Computed values

reaction Ti(N(CH3)2)2Cl2(g) + Si2Cl6(g) + 3 H2(g) → TiSi2(s) + 2 CH3NCH2(g) + 8 HCl(g); RPBE//rev-vdW-DF2 (remark: this method missed its lab check, putting depositions too far uphill); electronic energy of reaction: 8.04 eV; reaction free energy at 200 °C with each gas at 1 bar: 4.27 eV; reaction free energy at 300 °C with each gas at 1 bar: 3.56 eV; reaction free energy at 400 °C with each gas at 1 bar: 2.85 eV
balanced reaction Mo(PF₃)₆(g) + 6 N₂O(g) ⟶ Mo(s) + 6 N₂(g) + 6 POF₃(g); RPBE//rev-vdW-DF2 (remark: this method missed its lab check, putting depositions too far uphill); electronic energy of reaction: -15.96 eV; reaction free energy at 200 °C with each gas at 1 bar: -19.84 eV; reaction free energy at 300 °C with each gas at 1 bar: -20.56 eV; reaction free energy at 400 °C with each gas at 1 bar: -21.28 eV
reaction Rh(acac)(cod)(g) + 67/2 H2O2(g) → Rh(s) + 13 CO2(g) + 43 H2O(g), acac: acetylacetonate, cod: 1,5-cyclooctadiene; rev-vdW-DF2 (remark: this method missed its lab check, putting depositions too far uphill); electronic energy of reaction: -103.02 eV; reaction free energy at 200 °C with each gas at 1 bar: -117.97 eV; reaction free energy at 300 °C with each gas at 1 bar: -120.92 eV; reaction free energy at 400 °C with each gas at 1 bar: -123.78 eV
reaction MoH2Cp2(g) + 2 SiCl4(g) + 4 H2(g) → MoSi2(s) + 2 CpH(g) + 8 HCl(g); r2SCAN+rVV10//rev-vdW-DF2 (remark: this method missed its lab check, putting depositions too far uphill); electronic energy of reaction: 5.16 eV; reaction free energy at 200 °C with each gas at 1 bar: 2.82 eV; reaction free energy at 300 °C with each gas at 1 bar: 2.32 eV; reaction free energy at 400 °C with each gas at 1 bar: 1.82 eV
the reaction 3 Al(CH3CH(CH2)CH3)3(g) + Ti(C6H6)2(g) → Al3Ti(s) + 2 C6H6(g) + 9 CH3C(CH2)CH3(g) + 9/2 H2(g); optB88-vdW//rev-vdW-DF2 (remark: this method missed its lab check, putting depositions too far uphill); electronic energy of reaction: 5.11 eV; reaction free energy at 200 °C with each gas at 1 bar: -4.10 eV; reaction free energy at 300 °C with each gas at 1 bar: -5.76 eV; reaction free energy at 400 °C with each gas at 1 bar: -7.41 eV
the reaction IrH(PF3)4(g) + Al(C2H5)3(g) → IrAl(s) + 4 PF3(g) + 3 C2H4(g) + 2 H2(g); optB88-vdW//rev-vdW-DF2 (remark: this method missed its lab check, putting depositions too far uphill); electronic energy of reaction: 2.83 eV; reaction free energy at 200 °C with each gas at 1 bar: -2.56 eV; reaction free energy at 300 °C with each gas at 1 bar: -3.53 eV; reaction free energy at 400 °C with each gas at 1 bar: -4.49 eV
reaction 4 CoAl(s) + [Al(N(CH3)2)3]2(g) → 6 AlN(s) + 4 Co(s) + 3 C(s) + 9 CH4(g); r2SCAN+rVV10//rev-vdW-DF2 (remark: this method missed its lab check, putting depositions too far uphill); electronic energy of reaction: -15.72 eV; reaction free energy at 200 °C with each gas at 1 bar: -21.23 eV; reaction free energy at 300 °C with each gas at 1 bar: -22.20 eV; reaction free energy at 400 °C with each gas at 1 bar: -23.15 eV
reaction Ni(iPr-dad)2(g) + Si2H6(g) → NiSi2(s) + 4 CH3C(CH2)NH2(g) + 2 C2H4(g) + H2(g), iPr-dad: 1,4-diisopropyl-1,4-diazabutadiene; RPBE//rev-vdW-DF2 (remark: this method missed its lab check, putting depositions too far uphill); electronic energy of reaction: -1.14 eV; reaction free energy at 200 °C with each gas at 1 bar: -5.21 eV; reaction free energy at 300 °C with each gas at 1 bar: -6.05 eV; reaction free energy at 400 °C with each gas at 1 bar: -6.88 eV